{"formula": "C₁₂H₁₈N₆O", "sg": "C2/c", "xc": "r2SCAN+rVV10", "principal component of the electric field gradient at the oxygen site [×10²¹ V/m²]": -13.1, "oxygen electric field gradient (EFG) asymmetry parameter": 0.86, "magnitude of CQ(O) [MHz]": 8.14, "highest ν_NQR(O) [MHz]": 2.20}
{"formula": "Y₅GeBi₄", "sg": "I4/m", "xc": "r2SCAN+rVV10", "principal component of the electric field gradient at the germanium site [×10²¹ V/m²]": 3.43, "germanium electric field gradient (EFG) asymmetry parameter": 0.00, "magnitude of CQ(Ge) [MHz]": 16.3, "highest ν_NQR(Ge) [MHz]": 2.71, "principal component of the electric field gradient at the bismuth site [×10²¹ V/m²]": 5.23, "bismuth electric field gradient (EFG) asymmetry parameter": 0.07}
{"formula": "Sr₃LaMn₂W₂O₁₂", "sg": "P2₁", "xc": "r2SCAN+U", "principal component of the electric field gradient at the lanthanum site [×10²¹ V/m²]": -9.05, "lanthanum electric field gradient (EFG) asymmetry parameter": 0.71, "magnitude of CQ(La) [MHz]": 45.1, "highest ν_NQR(La) [MHz]": 9.14}
{"formula": "NiCoS₄", "sg": "P2₁/c", "xc": "r²SCAN", "principal component of the electric field gradient at the nickel site [×10²¹ V/m²]": -1.48, "nickel electric field gradient (EFG) asymmetry parameter": 0.49, "magnitude of CQ(Ni) [MHz]": 5.79, "highest ν_NQR(Ni) [MHz]": 3.01, "principal component of the electric field gradient at the cobalt site [×10²¹ V/m²]": -2.30, "cobalt electric field gradient (EFG) asymmetry parameter": 0.75}
{"formula": "BaCoBr₄", "sg": "I4₁/amd", "xc": "r2SCAN+U+rVV10", "principal component of the electric field gradient at the barium site [×10²¹ V/m²]": -1.86, "barium electric field gradient (EFG) asymmetry parameter": 0.00, "magnitude of CQ(Ba) [MHz]": 10.6, "highest ν_NQR(Ba) [MHz]": 5.31, "principal component of the electric field gradient at the cobalt site [×10²¹ V/m²]": -1.70, "cobalt electric field gradient (EFG) asymmetry parameter": 0.00}
{"formula": "C₁₅H₁₃BrN₂", "sg": "P-1", "xc": "r2SCAN+rVV10", "principal component of the electric field gradient at the bromine site [×10²¹ V/m²]": 73.0, "bromine electric field gradient (EFG) asymmetry parameter": 0.07, "magnitude of CQ(Br) [MHz]": 545, "highest ν_NQR(Br) [MHz]": 273}
{"formula": "RbSr(BH₄)₃", "sg": "Pna2₁", "xc": "r²SCAN", "principal component of the electric field gradient at the rubidium site [×10²¹ V/m²]": 2.01, "rubidium electric field gradient (EFG) asymmetry parameter": 0.39, "magnitude of CQ(Rb) [MHz]": 6.48, "highest ν_NQR(Rb) [MHz]": 3.32, "principal component of the electric field gradient at the strontium site [×10²¹ V/m²]": -1.31, "strontium electric field gradient (EFG) asymmetry parameter": 0.80}
{"formula": "FeRu6Al5", "sg": "Immm", "xc": "r²SCAN", "principal component of the electric field gradient at the iron site [×10²¹ V/m²]": 0.26, "iron electric field gradient (EFG) asymmetry parameter": 0.59}
{"formula": "NbAgAu", "sg": "P4/nmm", "xc": "r²SCAN", "principal component of the electric field gradient at the niobium site [×10²¹ V/m²]": -1.83, "niobium electric field gradient (EFG) asymmetry parameter": 0.00, "magnitude of CQ(Nb) [MHz]": 14.1, "highest ν_NQR(Nb) [MHz]": 2.36, "principal component of the electric field gradient at the silver site [×10²¹ V/m²]": 0.99, "silver electric field gradient (EFG) asymmetry parameter": 0.00}
{"formula": "Ti2CoRh", "sg": "P4/mmm", "xc": "r²SCAN", "principal component of the electric field gradient at the titanium site [×10²¹ V/m²]": -0.57, "titanium electric field gradient (EFG) asymmetry parameter": 0.00, "magnitude of CQ(Ti) [MHz]": 3.37, "highest ν_NQR(Ti) [MHz]": 0.723, "principal component of the electric field gradient at the cobalt site [×10²¹ V/m²]": 1.58, "cobalt electric field gradient (EFG) asymmetry parameter": 0.00}
{"formula": "HfGeTe", "sg": "P4/nmm", "xc": "r2SCAN+rVV10", "principal component of the electric field gradient at the hafnium site [×10²¹ V/m²]": 4.44, "hafnium electric field gradient (EFG) asymmetry parameter": 0.00, "magnitude of CQ(Hf) [MHz]": 362, "highest ν_NQR(Hf) [MHz]": 77.5, "principal component of the electric field gradient at the germanium site [×10²¹ V/m²]": -16.5, "germanium electric field gradient (EFG) asymmetry parameter": 0.00}
{"formula": "Cs4VS4", "sg": "P42/nmc", "xc": "r2SCAN+rVV10", "principal component of the electric field gradient at the cesium site [×10²¹ V/m²]": 5.48, "cesium electric field gradient (EFG) asymmetry parameter": 0.23, "magnitude of CQ(Cs) [MHz]": 0.455, "highest ν_NQR(Cs) [MHz]": 0.097, "principal component of the electric field gradient at the vanadium site [×10²¹ V/m²]": -6.45, "vanadium electric field gradient (EFG) asymmetry parameter": 0.00}
{"formula": "AcSiS₃", "sg": "P2₁/c", "xc": "r2SCAN+rVV10", "principal component of the electric field gradient at the actinium site [×10²¹ V/m²]": -11.7, "actinium electric field gradient (EFG) asymmetry parameter": 0.79, "principal component of the electric field gradient at the silicon site [×10²¹ V/m²]": -3.35, "silicon electric field gradient (EFG) asymmetry parameter": 0.53}
{"formula": "Zr₃NiPt₂ZnAl₂", "sg": "Amm2", "xc": "r²SCAN", "principal component of the electric field gradient at the nickel site [×10²¹ V/m²]": 2.55, "nickel electric field gradient (EFG) asymmetry parameter": 0.53, "magnitude of CQ(Ni) [MHz]": 9.98, "highest ν_NQR(Ni) [MHz]": 5.22, "principal component of the electric field gradient at the zinc site [×10²¹ V/m²]": 1.44, "zinc electric field gradient (EFG) asymmetry parameter": 0.84}
{"formula": "Au₂CuIn", "sg": "I-4m2", "xc": "r²SCAN", "principal component of the electric field gradient at the copper site [×10²¹ V/m²]": 1.06, "copper electric field gradient (EFG) asymmetry parameter": 0.00, "magnitude of CQ(Cu) [MHz]": 5.64, "highest ν_NQR(Cu) [MHz]": 2.82, "principal component of the electric field gradient at the indium site [×10²¹ V/m²]": 1.03, "indium electric field gradient (EFG) asymmetry parameter": 0.00}
{"formula": "HgNp(PO₄)₂", "sg": "C2/m", "xc": "r2SCAN+U", "principal component of the electric field gradient at the phosphorus site [×10²¹ V/m²]": 0.66, "phosphorus electric field gradient (EFG) asymmetry parameter": 0.02}
{"formula": "BaPt₃Ga₂", "sg": "P6/mmm", "xc": "r²SCAN", "principal component of the electric field gradient at the barium site [×10²¹ V/m²]": 7.91, "barium electric field gradient (EFG) asymmetry parameter": 0.00, "magnitude of CQ(Ba) [MHz]": 45.1, "highest ν_NQR(Ba) [MHz]": 22.6, "principal component of the electric field gradient at the gallium site [×10²¹ V/m²]": -6.84, "gallium electric field gradient (EFG) asymmetry parameter": 0.00}
{"formula": "GdAg2Si2", "sg": "I4/mmm", "xc": "r²SCAN", "principal component of the electric field gradient at the gadolinium site [×10²¹ V/m²]": 4.81, "gadolinium electric field gradient (EFG) asymmetry parameter": 0.01, "magnitude of CQ(Gd) [MHz]": 148, "highest ν_NQR(Gd) [MHz]": 73.9, "principal component of the electric field gradient at the silver site [×10²¹ V/m²]": -3.75, "silver electric field gradient (EFG) asymmetry parameter": 0.02}
{"formula": "BaP₄Te₂", "sg": "Pnma", "xc": "r2SCAN+rVV10", "principal component of the electric field gradient at the barium site [×10²¹ V/m²]": 2.86, "barium electric field gradient (EFG) asymmetry parameter": 0.13, "magnitude of CQ(Ba) [MHz]": 16.3, "highest ν_NQR(Ba) [MHz]": 8.18}
{"formula": "Mg₂RuSn", "sg": "P6₃/mmc", "xc": "r²SCAN", "principal component of the electric field gradient at the magnesium site [×10²¹ V/m²]": -0.71, "magnesium electric field gradient (EFG) asymmetry parameter": 0.00, "magnitude of CQ(Mg) [MHz]": 3.42, "highest ν_NQR(Mg) [MHz]": 1.02, "principal component of the electric field gradient at the ruthenium site [×10²¹ V/m²]": -1.00, "ruthenium electric field gradient (EFG) asymmetry parameter": 0.00}
{"formula": "Ti5Zn2Ga", "sg": "I4/mmm", "xc": "r²SCAN", "principal component of the electric field gradient at the zinc site [×10²¹ V/m²]": -4.47, "zinc electric field gradient (EFG) asymmetry parameter": 0.00, "magnitude of CQ(Zn) [MHz]": 13.2, "highest ν_NQR(Zn) [MHz]": 3.96, "principal component of the electric field gradient at the gallium site [×10²¹ V/m²]": 1.11, "gallium electric field gradient (EFG) asymmetry parameter": 0.00}
{"formula": "FeTc2F8", "sg": "P-1", "xc": "r2SCAN+U", "principal component of the electric field gradient at the iron site [×10²¹ V/m²]": 19.3, "iron electric field gradient (EFG) asymmetry parameter": 0.09, "principal component of the electric field gradient at the technetium site [×10²¹ V/m²]": 17.6, "technetium electric field gradient (EFG) asymmetry parameter": 0.02, "magnitude of CQ(Tc) [MHz]": 54.8, "highest ν_NQR(Tc) [MHz]": 9.13}
{"formula": "HfZrSnN", "sg": "P-6m2", "xc": "r²SCAN", "principal component of the electric field gradient at the hafnium site [×10²¹ V/m²]": 6.98, "hafnium electric field gradient (EFG) asymmetry parameter": 0.00, "magnitude of CQ(Hf) [MHz]": 569, "highest ν_NQR(Hf) [MHz]": 122, "principal component of the electric field gradient at the zirconium site [×10²¹ V/m²]": 2.23, "zirconium electric field gradient (EFG) asymmetry parameter": 0.00}
{"formula": "RbAgSnCl₆", "sg": "P-31c", "xc": "r2SCAN+rVV10", "principal component of the electric field gradient at the rubidium site [×10²¹ V/m²]": -1.89, "rubidium electric field gradient (EFG) asymmetry parameter": 0.00, "magnitude of CQ(Rb) [MHz]": 6.11, "highest ν_NQR(Rb) [MHz]": 3.06, "principal component of the electric field gradient at the silver site [×10²¹ V/m²]": 2.27, "silver electric field gradient (EFG) asymmetry parameter": 0.00}